crystal; space group; method; result
NiCuSn4; P4/mmm; hybrid DFT (HSE06); density of electronic states g(E) within roughly 0.4 eV on either side of the Fermi level 0.340 states/eV per atom
HfTiSn2S4Se4; P1; vdW-DF3-opt2; "density of electronic states g(E) within roughly 0.4 eV on either side of the Fermi level 0.269 states/eV per atom; E_mix (ref. TiSnS2Se2 and HfSnS2Se2, both Cm) 2.428 meV per atom"
Hf6CuAg5; Cmm2; DFT-PBEsol; "density of electronic states g(E) within roughly 0.4 eV on either side of the Fermi level 0.507 states/eV per atom; arithmetic mean of the Voigt and Reuss shear moduli 58.46 GPa; isotropic Young's modulus in the Voigt–Reuss–Hill (VRH) scheme 153.0 GPa; ω_max(Γ) of the simulation cell 173.4 cm^-1; E_mix (ref. HfCu and HfAg, both P4/nmm) 12.33 meV per atom; Voigt-Reuss-Hill Poisson ratio ν_VRH 0.308"
Zr4Ti4Si3Ge; I4mm; HISS; "density of electronic states g(E) within roughly 0.4 eV on either side of the Fermi level 0.571 states/eV per atom; E_mix (ref. ZrTiSi and ZrTiGe, both P4/nmm) -0.374 meV per atom"